Calculated properties

crystal  space group  system  expt.  functional  effective mass of electrons [m₀]
rutile SnO2  P42/mnm  at 4.5 GPa  SnO2 (P42/mnm) at ambient pressure: electron mass 0.3 m_e (density-of-states)  PBE  0.19